Simulation summary

Compound, Space group, Theory, Lattice parameter along the a axis [angstrom], c [angstrom], Density [g/cc], Average nearest-neighbour interatomic distance [angstrom], d_min(C–first shell) [angstrom], Longest center-to-vertex distance in the C coordination polyhedron [angstrom]
Zr4CN3, R-3m, DFT (r2SCAN), 3.267, 32.00, 7.057, 2.299, 2.304, 2.304